DFT results

Task: estimate the RPBE//rev-vdW-DF2 result for the reaction Mo(PF2)(PF3)* → Mo(PF3)* + PF2* on Mo(110) (remark: this method puts whole depositions too far uphill).
Answer: reaction energy (each species adsorbed separately) -0.08 eV

Task: estimate the HSE06-D3(BJ)//r2SCAN+rVV10 result for the reaction W(CO)6 → W(CO)5* + CO on a-SiO₂ (4.1 OH/nm²) (1.45 nm² cell) (remark: not checked against measurements; one patch of a glass that a learned potential made; the slab has a lower form).
Answer: reaction energy (from the separated reactants to the adsorbed products) 0.16 eV, reaction energy (from the separated reactants to the separated products) 0.28 eV and desorption energy of the gaseous product 0.12 eV

Task: estimate the RPBE//rev-vdW-DF2 result for Ru(C₂H₅)F₄(a) → RuF₄(a) + C₂H₅(a) on the ruthenium (0001) surface (remark: this method puts whole depositions too far uphill).
Answer: reaction energy (each species adsorbed separately) 0.00 eV

Q: What does optB88-vdW//rev-vdW-DF2 give for the reaction AlHCl2* → AlCl2* + H* on W(110) (remark: this method puts whole depositions too far uphill; a pose with a barely broken bond is lower)?
A: The reaction energy (each species adsorbed separately) is 0.15 eV.

Q: What does RPBE//rev-vdW-DF2 give for the reaction CCHCHCHC* → CHCHCHC* + C* on Rh(111) precovered with 4.0 N per nm² (1.01 nm² cell) (remark: not checked against measurements; the layer rearranges into a higher form than its reference, and a lower one may exist)?
A: The reaction energy (each species adsorbed separately) is 1.25 eV.

Task: estimate the r2SCAN+rVV10//rev-vdW-DF2 result for the reaction Si(CH3)3(N(C(CH3)(NCH3))(CH3))* → Me-amd* + Si(CH3)3* on Ir(111) (Me-amd: N,N'-dimethylacetamidinate) (remark: not checked against measurements).
Answer: reaction energy (each species adsorbed separately) -1.08 eV

Task: estimate the optB88-vdW//rev-vdW-DF2 result for the reaction CoCl* → Co* + Cl* on Si-terminated CoSi2(111) precovered with 2.7 Co per nm² (1.12 nm² cell) (remark: this method puts whole depositions too far uphill; the program warned about an electronic state).
Answer: reaction energy (each species adsorbed separately) 0.03 eV

Q: What does HSE06-D3(BJ)//r2SCAN+rVV10 give for the reaction O-H* + MoCl5 → O-MoCl4* + HCl at a full inhibitor layer of acetylacetone (enol) (bound by Hacac + OH* → C5H7O2* + H2O; 3.0 per nm²) on monoclinic ZrO₂(1̄11), hydroxylated (4.5 bridging OH per nm²) (1.33 nm² cell) (remark: not checked against measurements)?
A: The reaction energy (from the separated reactants to the separated products) is -0.18 eV.